Calculated properties

r2SCAN meta-GGA gives orthorhombic NbNaKOF<sub>5</sub> (Pna2<sub>1</sub>) a specific heat at constant volume at 298 K of 0.713 kJ/(kg K).
HSE06 with spin–orbit coupling gives holes in CuAlGeTe4 (I-4) a max. power factor/τ (Seebeck magnitude ≥ 100 μV/K, T = 300 K) of 4.8 ×10¹⁰ W/(m K² s) and a max. power factor/τ (Seebeck magnitude ≥ 100 μV/K, T = 600 K) of 21 ×10¹⁰ W/(m K² s).
r2SCAN meta-GGA gives orthorhombic Sc<sub>3</sub>Si<sub>5</sub> (Fdd2) a bulk resistivity at room temperature of 38.0 μΩ cm.
r2SCAN+U and HSE06 predicts that trigonal IrFeLaO<sub>6</sub> (P312) (remark: signs depend on the cell's orientation) has a piezoelectric matrix element d<sub>14</sub> (strain-charge form) of -11.7 pC/N and a piezoelectric matrix element d<sub>22</sub> (strain-charge form) of -1.7 pC/N.
r2SCAN with spin–orbit coupling gives electron carriers in monoclinic LaSiP<sub>3</sub> (P2<sub>1</sub>/c) (remark: The undoped crystal's own electrons and holes change the coefficient by 10 μV/K or more up to 10¹⁸ per cm³ at 900 K, and the second set's often at heavier doping and lower temperature too. Those values hang on the gap, and on giving electrons and holes the same relaxation time. r2SCAN usually makes a gap too narrow. HSE06 gives these bands a gap of 1.27 eV) a maximum S²σ/τ at 300 K of 18 ×10¹⁰ W/(m K² s), a maximum S²σ/τ at 600 K of 42 ×10¹⁰ W/(m K² s) and a maximum S²σ/τ at 900 K of 60 ×10¹⁰ W/(m K² s).
r2SCAN meta-GGA gives tetragonal ordered AlSb<sub>0.5</sub>As<sub>0.5</sub> (P-4m2) (remark: signs depend on the cell's orientation) a d31 coefficient for second-harmonic generation of 39.8 pm/V.
HSE06 with spin–orbit coupling gives hole-type charge carriers in monoclinic Al<sub>2</sub>Ag<sub>2</sub>Se<sub>3</sub>S (C2) a S (900 K, doping 1e+18 cm⁻³) of 783 μV K⁻¹, a S (900 K, doping 1e+19 cm⁻³) of 584 μV K⁻¹, a S (900 K, doping 1e+20 cm⁻³) of 387 μV K⁻¹ and a S (900 K, doping 1e+21 cm⁻³) of 194 μV K⁻¹.
HSE06 hybrid DFT predicts that the XPS Mg 2p3/2 signal of tetragonal MgC<sub>2</sub> (P4<sub>2</sub>/mnm) has a binding energy E<sub>B</sub> (E<sub>VBM</sub> = 0) of 47.99 eV.
r2SCAN meta-GGA predicts that monoclinic Ga<sub>2</sub>CuCaBa<sub>2</sub>F<sub>14</sub> (C2/c) has a r.m.s. amplitude of vibration of fluorine parallel to the a axis at 298 K of 0.116 Å, a √⟨u_b²⟩ of F at 298 K of 0.113 Å and a root mean square atomic displacement (F, ∥ c, 298 K) of 0.119 Å.
r2SCAN+rVV10 and r2SCAN gives BiSbTe3 (P21/m) a dimensionless Fröhlich coupling strength for electrons of 0.449, a polaron binding energy E<sub>pol</sub> (electron) of 6.4 meV, a polaron-renormalized electron effective mass of 0.18 m_e and an effective LO phonon energy ħω_LO of 14 meV.
r2SCAN with spin–orbit coupling predicts that hole-type charge carriers in triclinic K<sub>2</sub>Mg(H<sub>2</sub>P<sub>2</sub>O<sub>7</sub>)<sub>2</sub>·2H<sub>2</sub>O (P-1) (remark: The holes are so heavy that they may hop rather than move in bands, which the calculation assumes) has a maximum S²σ/τ at 300 K of 3.0 ×10¹⁰ W/(m K² s), a maximum S²σ/τ at 600 K of 2.5 ×10¹⁰ W/(m K² s) and a maximum S²σ/τ at 900 K of 2.3 ×10¹⁰ W/(m K² s).
HSE06 with spin–orbit coupling predicts that electrons in Ba2SrCaSe4 (P2/m) has a S (300 K, doping 1e+18 cm⁻³) of -475 μV K⁻¹, a S (300 K, doping 1e+19 cm⁻³) of -284 μV K⁻¹, a S (300 K, doping 1e+20 cm⁻³) of -121 μV K⁻¹ and a S (300 K, doping 1e+21 cm⁻³) of -31 μV K⁻¹.
r2SCAN meta-GGA predicts that BaAl4O7 (Pmn21) (remark: without LO-TO splitting) has a top zone-centre optical mode of 971 1/cm.
r2SCAN meta-GGA gives hexagonal Ti<sub>5</sub>Ge<sub>3</sub> (P6<sub>3</sub>/mcm) a F<sub>vib</sub> including zero-point energy at 50 K of 40 meV per atom, a F<sub>vib</sub> including zero-point energy at 100 K of 38 meV per atom, a F<sub>vib</sub> including zero-point energy at 200 K of 25 meV per atom, a F<sub>vib</sub> including zero-point energy at 298 K of 2 meV per atom, a F<sub>vib</sub> including zero-point energy at 600 K of -109 meV per atom and a F<sub>vib</sub> including zero-point energy at 1000 K of -316 meV per atom.
r2SCAN meta-GGA gives monoclinic MoAgO<sub>3</sub>F (P2<sub>1</sub>/m) a dimensionless Fröhlich coupling strength for electrons of 3.42, a polaron binding energy E<sub>pol</sub> (electron) of 175 meV, a polaron-renormalized electron effective mass of 4.2 m_e and an effective LO phonon energy ħω_LO of 49 meV.
r2SCAN meta-GGA predicts that tetragonal TmPO<sub>4</sub> (I4<sub>1</sub>/amd) (at 300 kelvin) has a 50% thermal conductivity accumulation frequency of 72 1/cm and a 90% thermal conductivity accumulation frequency of 160 1/cm.